When Nb₃AsP₂ in C2 (under biaxial strain of +0.8% in the (100) plane) is calculated with r²SCAN, the strain normal to the (100) plane is -0.522 %.

When stannite copper zinc tin sulphide (under biaxial strain of +1.6% in the (100) plane) is calculated with PBE (remark: doubtful), the strain normal to the (100) plane is -1.988 %.

When SnCu₂Ag in Amm2 (under biaxial strain of -0.75% in the (100) plane) is calculated with PBEsol (remark: doubtful), the strain normal to the (100) plane is 0.804 %.

When Nb₂YLaO₈ in P2 (under biaxial strain of +0.75% in the (100) plane) is calculated with r²SCAN, the strain normal to the (100) plane is -0.572 %.

When Ti2GaAl in Cmmm (-0.75% biaxial strain in the (100) plane) is calculated with PBEsol, the strain normal to the (100) plane is 0.568 %.

We ran r2SCAN+D3(BJ) on alpha-beryllium dichloride in Ibam (under biaxial strain of +2% in the (100) plane) and found that its strain normal to the (100) plane is -1.366 %.

When Al₈Cu₄Y in I4/mmm (under biaxial strain of +2% in the (100) plane) is calculated with PBE (remark: doubtful), the strain normal to the (100) plane is -1.309 %.

We ran r²SCAN on Ge₂Sb₂Te₅ (GST225) in Cm (under biaxial strain of +3.6% in the (100) plane) and found that its strain normal to the (100) plane is -2.704 %.

We ran PBE on NbTi₃O₈ in P2/m (under biaxial strain of -1.5% in the (100) plane) and found that its strain normal to the (100) plane is 1.810 %.

When Ni₂B (dinickel boride) in I4/mcm (under biaxial strain of -1% in the (100) plane) is calculated with PBE (remark: doubtful), the strain normal to the (100) plane is 0.969 %.

When AgCuS in Cmcm (+1.5% biaxial strain in the (100) plane) is calculated with PBEsol (remark: doubtful), the strain normal to the (100) plane is -1.377 %.

We ran PBEsol on BaPI in Cc (under biaxial strain of -1.2% in the (100) plane) and found that its strain normal to the (100) plane is 1.480 %.